Computed values

r2SCAN+rVV10 run on SiMe3(NMe2) adsorbed on chlorinated α-Al2O3(0001), with 5.1 terminal Cl and 5.1 bridging OH per nm², coverage 0.73 per nm², intact finished: minimum nonbonded N(ads)···Cl(surf) distance = 3.21 Å